Computed values

We ran HSEsol on Be8GeSi8Sb15 in C2 and found that its E$_f$ is 0.04 eV per atom.
When orthorhombic BaSrAg in Pbca, #61 is calculated with r²SCAN, the E$_f$ is -0.17 eV per atom.
When La8P4S3 in C2/m is calculated with r2SCAN+rVV10, the E$_f$ is -1.98 eV per atom.
We ran r2SCAN+rVV10 on orthorhombic Cs$_3$As$_2$Cl$_9$ in Pnma, #62 and found that its E$_f$ is -1.60 eV per atom.
We ran r2SCAN+U on CaNiO3 in P63/mmc and found that its E$_f$ is -1.77 eV per atom.
We ran r2SCAN+rVV10 on RhAs2 in P21/c and found that its E$_f$ is -0.58 eV per atom.
We ran r²SCAN on tetragonal BaAl$_2$Ge$_2$ in I4/mmm, #139 and found that its E$_f$ is -0.49 eV per atom.
We ran r²SCAN on tetragonal Mg$_2$Ag$_5$Al in P4/mmm, #123 and found that its E$_f$ is -0.14 eV per atom.
We ran GGA-PBEsol on tetragonal Sr$_2$NiScPO$_3$ in P4/nmm, #129 and found that its E$_f$ is -2.48 eV per atom.
We ran r²SCAN on orthorhombic BaCrN$_2$ in Cmce, #64 and found that its E$_f$ is -0.97 eV per atom.
We ran r²SCAN on CoGeTe in Pbca and found that its E$_f$ is -0.12 eV per atom.
When Sn8Ge7IrF48 in Fmmm is calculated with r2SCAN0, the E$_f$ is -2.52 eV per atom.
When monoclinic Ga$_2$Al$_3$O$_8$ in C2/m, #12 is calculated with r²SCAN, the E$_f$ is -2.62 eV per atom.
When In7GaAs8 in P-4m2 is calculated with HSE06+D3, the E$_f$ is -0.30 eV per atom.
When rhombohedral CdNi$_7$C$_{32}$O$_{32}$ in R3, #146 is calculated with r2SCAN+rVV10, the E$_f$ is -0.59 eV per atom.
When Fe15Ir in Pm-3m is calculated with r²SCAN, the E$_f$ is -0.05 eV per atom.
When orthorhombic NaTlBi$_4$ in Cmcm, #63 is calculated with r2SCAN+rVV10, the E$_f$ is -0.09 eV per atom.
When Ag2CdSiSe4 in I-42m is calculated with HSE06+D3, the E$_f$ is -0.41 eV per atom.
When rhombohedral Dy$_3$Hg$_4$Cd in R-3m, #166 is calculated with r2SCAN+rVV10, the E$_f$ is -0.56 eV per atom.
We ran r²SCAN on D019 Fe$_3$Ga and found that its E$_f$ is -0.09 eV per atom.
When triclinic AlGe in P-1, #2 is calculated with r²SCAN, the E$_f$ is 0.05 eV per atom.
We ran r2SCAN+rVV10 on orthorhombic Rb$_2$PbO$_3$ in Cmc2$_1$, #36 and found that its E$_f$ is -1.40 eV per atom.
When orthorhombic TiCo$_5$ in Cmmm, #65 is calculated with r²SCAN, the E$_f$ is -0.10 eV per atom.
We ran r²SCAN on monoclinic Ta$_2$Nb$_2$C$_3$ in C2/m, #12 and found that its E$_f$ is -0.70 eV per atom.